Simulation summary

## monoclinic Co4Pt2PdNiO8 in #12
MACE-MPA-0 (machine-learned potential) results
atomic volume: 11 Å^3/atom